Calculated properties

With r2SCAN, we obtain for an O atom (bonded to 1 Ga and 3 Zn at 1.90 to 2.22 Å) in amorphous InGaZnO_x (In/Ga/Zn molar ratio 1/3/6) (quenched, defect-free, sample ID 7) (remark: such values missed their lab check; a learned potential made the glass) a ¹⁷O quadrupole coupling constant (C_Q) of -3.09 MHz and an EFG asymmetry parameter η of 0.72.
With HSE06 on r²SCAN geometries, we obtain for an O atom (bonded to 1 In and 2 Ga; 2.64 Å from the defect) at an O vacancy (charge 0; the missing O was bonded to 2 Ga and 1 Zn; nearest metals Ga at 0.9 Å, Ga at 2.0 Å, Zn at 2.2 Å, Zn at 2.9 Å and Ga at 3.2 Å) in amorphous In-Ga-Zn oxide (In:Ga:Zn = 2:3:1) (remark: such values missed their lab check; a learned potential made the glass; includes a lasting rearrangement of the glass) a ¹⁷O quadrupole coupling constant (C_Q) of -5.03 MHz.
Calculations on an O atom (bonded to 2 In, 1 Ga and 1 Zn; 2.98 Å from the defect) at interstitial H (charge -1; as H on metal; nearest metals Zn at 1.7 Å, Zn at 1.8 Å, In at 3.0 Å, Ga at 3.0 Å and In at 3.2 Å) in amorphous InGaZnO_x (In/Ga/Zn molar ratio 2/1/2) with HSE06 on r²SCAN geometries (remark: such values missed their lab check; a learned potential made the glass; usually not the lowest form at this charge) yield a ¹⁷O quadrupole coupling constant (C_Q) of 2.86 MHz.
With LAK on r²SCAN geometries, we obtain for an O atom (bonded to 1 Ga and 3 Zn; 3.04 Å from the defect) at an O vacancy (charge 0; the missing O was bonded to 1 Ga and 3 Zn; nearest metals Zn at 1.6 Å, Zn at 1.7 Å, Ga at 1.8 Å, Zn at 2.3 Å and Zn at 3.5 Å) in amorphous Ga-Zn-O with Ga:Zn = 1:2 (remark: such values missed their lab check; a learned potential made the glass) a ¹⁷O quadrupole coupling constant (C_Q) of 3.31 MHz.
With HSE06 on r²SCAN geometries, we obtain for an O atom (bonded to 3 In and 1 Zn; 3.24 Å from the defect) at interstitial H (charge -1; as a hydroxyl; nearest metals Zn at 2.5 Å, In at 2.6 Å, In at 2.6 Å, Zn at 2.7 Å and In at 2.9 Å) in amorphous In-Zn-O with In:Zn = 2:1 (remark: such values missed their lab check; a learned potential made the glass; it may ionize in a larger cell; metals trap two of the electrons, and in HSE06 such forms are almost never as stable as charge +1; includes a lasting rearrangement of the glass) a ¹⁷O quadrupole coupling constant (C_Q) of 1.91 MHz.
With LAK on r²SCAN geometries, we obtain for an O atom (bonded to 3 Ga; 3.50 Å from the defect) at an O vacancy with one H 3.0 Å away (charge -1; as H on metal; the missing O was bonded to 3 Ga; the metals nearest to the vacant site are Ga at 1.0 Å, Ga at 1.8 Å, Ga at 2.5 Å, Ga at 3.0 Å and Ga at 3.2 Å) in amorphous Ga2O3 (remark: such values missed their lab check; a learned potential made the glass; metals trap two of the electrons; includes a lasting rearrangement of the glass) a ¹⁷O quadrupole coupling constant (C_Q) of 6.04 MHz.
Calculations on an O atom (bonded to 1 In and 2 Ga; 3.92 Å from the defect) at an O vacancy holding two H (charge +2; as one H on metal and a hydroxyl; the missing O was bonded to 1 In, 1 Ga and 1 Zn; nearest metals Zn at 1.9 Å, Ga at 1.9 Å, In at 2.3 Å, Ga at 3.3 Å and In at 3.7 Å) in amorphous InGaZnO_x (In/Ga/Zn molar ratio 3/2/1) with LAK on r²SCAN geometries (remark: such values missed their lab check; a learned potential made the glass) yield a ¹⁷O quadrupole coupling constant (C_Q) of 4.51 MHz.
Calculations on an O atom (bonded to 2 In, 1 Ga and 1 Zn at 1.87 to 2.49 Å) in amorphous InGaZnO_x (In/Ga/Zn molar ratio 2/1/3) (quenched, defect-free, sample ID 6) with r2SCAN (remark: such values missed their lab check; a learned potential made the glass) yield a ¹⁷O quadrupole coupling constant (C_Q) of 4.04 MHz and an EFG asymmetry parameter η of 0.84.
Calculations on an O atom (bonded to 2 In, 1 Ga and 1 Zn; 3.62 Å from the defect) at an O vacancy (charge +2; the missing O was bonded to 2 In, 1 Ga and 1 Zn; nearest metals Zn at 2.3 Å, Ga at 2.3 Å, In at 2.4 Å, In at 2.4 Å and Zn at 3.7 Å) in a-InGaZnO4 (cooling rate 3 K/ps) with r2SCAN (remark: such values missed their lab check; a learned potential made the glass; the sign means little, as η is near 1) yield a ¹⁷O quadrupole coupling constant (C_Q) of 1.50 MHz and an EFG asymmetry parameter η of 0.91.
With r2SCAN, we obtain for an O atom (bonded to 2 Ga and 1 Zn; 2.90 Å from the defect) at an O vacancy with one H 2.8 Å away (charge -1; as H on metal; the missing O was bonded to 2 Ga and 1 Zn; the metals nearest to the vacant site are Ga at 1.5 Å, Ga at 1.5 Å, Zn at 2.6 Å, Ga at 3.5 Å and Zn at 3.5 Å) in amorphous Ga-Zn oxide (Ga:Zn = 2:1) (remark: such values missed their lab check; a learned potential made the glass; metals trap two of the electrons) a ¹⁷O quadrupole coupling constant (C_Q) of 5.22 MHz and an EFG asymmetry parameter η of 0.86.
With LAK on r²SCAN geometries, we obtain for an O atom (bonded to 3 In; 3.32 Å from the defect) at an O vacancy (charge +2; the missing O was bonded to 2 In and 1 Ga; nearest metals Ga at 2.1 Å, In at 2.2 Å, In at 2.3 Å, In at 3.2 Å and Zn at 3.3 Å) in amorphous InGaZnO_x (In/Ga/Zn molar ratio 3/1/1) (remark: such values missed their lab check; a learned potential made the glass; includes a lasting rearrangement of the glass; the sign means little, as η is near 1) a ¹⁷O quadrupole coupling constant (C_Q) of 3.53 MHz.
Calculations on an O atom (bonded to 1 In and 3 Zn; 3.00 Å from the defect) at an O vacancy (charge +2; the missing O was bonded to 4 Zn; nearest metals Zn at 2.0 Å, Zn at 2.4 Å, Zn at 2.8 Å, Zn at 2.8 Å and Zn at 3.1 Å) in amorphous In-Zn-O with In:Zn = 1:2 with HSE06 on r²SCAN geometries (remark: such values missed their lab check; a learned potential made the glass; includes a lasting rearrangement of the glass) yield a ¹⁷O quadrupole coupling constant (C_Q) of 2.39 MHz.
Calculations on an O atom (bonded to 2 In and 1 Zn at 1.94 to 2.17 Å) in amorphous In-Zn oxide (In:Zn = 1:5) (defect-free, quenched sample 5) with HSE06 on r²SCAN geometries (remark: such values missed their lab check; a learned potential made the glass) yield a ¹⁷O quadrupole coupling constant (C_Q) of 4.02 MHz.
Calculations on an O atom (bonded to 2 In and 2 Ga; 3.51 Å from the defect) at an O vacancy (charge +2; the missing O was bonded to 4 In; nearest metals In at 2.2 Å, In at 2.4 Å, In at 2.6 Å, In at 2.7 Å and In at 3.5 Å) in amorphous In-Ga-O with In:Ga = 2:1 with HSE06 on r²SCAN geometries (remark: such values missed their lab check; a learned potential made the glass) yield a ¹⁷O quadrupole coupling constant (C_Q) of 3.36 MHz.
With HSE06 on r²SCAN geometries, we obtain for an O atom (bonded to 4 In at 2.15 to 2.63 Å) in amorphous In-Zn-O with In:Zn = 5:1 (quenched, defect-free, sample ID 5) (remark: such values missed their lab check; a learned potential made the glass) a ¹⁷O quadrupole coupling constant (C_Q) of 3.69 MHz.
With r2SCAN, we obtain for an O atom (bonded to 3 In and 1 Ga; 3.10 Å from the defect) at an O vacancy holding one H (charge +1; as H on metal; the missing O was bonded to 3 In and 1 Zn; nearest metals In at 2.2 Å, In at 2.3 Å, Zn at 2.5 Å, In at 2.6 Å and Ga at 3.3 Å) in amorphous In-Ga-Zn oxide (In:Ga:Zn = 4:1:1) (remark: such values missed their lab check; a learned potential made the glass) a ¹⁷O quadrupole coupling constant (C_Q) of 3.13 MHz and an EFG asymmetry parameter η of 0.32.
Calculations on an O atom (bonded to 1 In and 3 Zn; 2.94 Å from the defect) at interstitial H (charge -1; as H on metal; nearest metals Zn at 1.7 Å, In at 1.9 Å, Zn at 2.9 Å, Zn at 3.3 Å and Zn at 3.4 Å) in amorphous In-Zn-O with In:Zn = 1:1 with HSE06 on r²SCAN geometries (remark: such values missed their lab check; a learned potential made the glass; usually not the lowest form at this charge; includes a lasting rearrangement of the glass) yield a ¹⁷O quadrupole coupling constant (C_Q) of -2.44 MHz.
Calculations on an O atom (neighbours Ga at 1.87 Å (which has 4 O), In at 2.14 Å (4 O), In at 2.15 Å (5 O); 3.89 Å from the defect) at interstitial H (charge -1; as H on metal; nearest metals In at 1.8 Å, In at 2.3 Å, Ga at 2.4 Å, Ga at 2.7 Å and Ga at 3.1 Å) in amorphous InGaZnO_x (In/Ga/Zn molar ratio 1/3/2) with LAK on r²SCAN geometries (remark: such values missed their lab check; a learned potential made the glass; usually not the lowest form at this charge; includes a lasting rearrangement of the glass) yield a ¹⁷O quadrupole coupling constant (C_Q) of 4.71 MHz and an EFG asymmetry parameter η of 0.25.
With LAK on r²SCAN geometries, we obtain for an O atom (bonded to 3 Ga; 1.69 Å from the defect) at an O vacancy with one H 4.0 Å away (charge +1; as H on metal; the missing O was bonded to 3 Ga; the metals nearest to the vacant site are Ga at 1.7 Å, Ga at 2.1 Å, Ga at 2.4 Å, Ga at 3.0 Å and Ga at 3.4 Å) in amorphous Ga-Zn-O with Ga:Zn = 5:1 (remark: such values missed their lab check; a learned potential made the glass; includes a lasting rearrangement of the glass) a ¹⁷O quadrupole coupling constant (C_Q) of 6.29 MHz.
With HSE06 on r²SCAN geometries, we obtain for an O atom (bonded to 3 In and 1 Ga at 1.88 to 2.33 Å) in amorphous In-Ga-O with In:Ga = 3:1 (quenched, defect-free, sample ID 5) (remark: such values missed their lab check; a learned potential made the glass) a ¹⁷O quadrupole coupling constant (C_Q) of -2.34 MHz.
With r2SCAN, we obtain for an O atom (bonded to 2 In and 1 Ga; 3.17 Å from the defect) at interstitial H (charge -1; as a hydroxyl; nearest metals In at 2.5 Å, In at 2.7 Å, In at 2.8 Å, Ga at 2.8 Å and Ga at 2.9 Å) in amorphous In-Ga-Zn oxide (In:Ga:Zn = 10:1:1) (remark: such values missed their lab check; a learned potential made the glass; it may ionize in a larger cell; metals trap two of the electrons, and in HSE06 such forms are almost never as stable as charge +1) a ¹⁷O quadrupole coupling constant (C_Q) of -4.24 MHz and an EFG asymmetry parameter η of 0.49.
With HSE06 on r²SCAN geometries, we obtain for an O atom (bonded to 1 In and 2 Ga at 1.84 to 2.23 Å) in amorphous InGaZnO_x (In/Ga/Zn molar ratio 1/4/1) (quenched, defect-free, sample ID 4) (remark: such values missed their lab check; a learned potential made the glass) a ¹⁷O quadrupole coupling constant (C_Q) of 5.33 MHz.
With r2SCAN, we obtain for an O atom (bonded to 4 Zn; 2.79 Å from the defect) at interstitial H (charge -1; as H on metal; nearest metals Zn at 1.6 Å, Zn at 1.7 Å, Zn at 2.0 Å, Zn at 2.6 Å and Zn at 3.4 Å) in amorphous In-Zn oxide (In:Zn = 1:3) (remark: such values missed their lab check; a learned potential made the glass; usually not the lowest form at this charge) a ¹⁷O quadrupole coupling constant (C_Q) of 2.53 MHz and an EFG asymmetry parameter η of 0.41.
With HSE06 on r²SCAN geometries, we obtain for an O atom (bonded to 3 In and 1 Ga; 3.30 Å from the defect) at interstitial H (charge +1; as a hydroxyl; nearest metals In at 2.6 Å, In at 2.6 Å, In at 3.0 Å, In at 3.4 Å and In at 3.4 Å) in amorphous In-Ga oxide (In:Ga = 1:1) (remark: such values missed their lab check; a learned potential made the glass) a ¹⁷O quadrupole coupling constant (C_Q) of -1.54 MHz.